First-principles data

free-standing wz-ZnO(11-20) (bulk space group P6_3mc, thickness of 10 cation layers), with 2 H2O taken up on each face per 29 Å² cell by r2SCAN+rVV10 (remark: not checked against measurements) => surface stress along the cell's 5.20 Å edge (positive if tensile) 0.94 N/m, surface stress perpendicular to the cell's 5.20 Å edge (positive if tensile) 3.43 N/m, magnitude of the shear surface stress along the cell's 5.20 Å edge 0.00 N/m